nickel disilicide (NiSi<sub>2</sub>) (Fm-3m), Fe impurity, element-rich limits at μ<sub>i</sub> = μ<sub>i</sub>(pure element) or where a vacancy formation energy reaches zero, other compounds neglected / PBEsol on r2SCAN geometries (remark: the same calculation in r2SCAN missed its lab check) / Q (V_Ni mechanism, equilibrium, Ni-rich, from the most stable site) 6.90 eV / Q (V_Ni mechanism, equilibrium, Si-rich, from the most stable site) 5.55 eV